Computed values

## alpha-quartz SiO2 (P3221), P on O's site, charge -1, C1 symmetry
PBEsol at r²SCAN's lattice results
⟨d(P–Si)⟩ over 2 Si neighbors of the defect P: 2.104 angstrom